At the PBE level, NiCoMo2P2 in P-62m (ε_biax = +1% in the (0001) plane) shows a cell parameter a of 5.866 Å, a c lattice constant of 7.491 Å, a theoretical density of 8.289 g cm⁻³, an average nearest-neighbor distance ⟨d_NN⟩ of 2.301 Å, a shortest bond length from P to its first coordination sphere of 2.211 Å and a longest P bond length in the first coordination shell of 2.424 Å.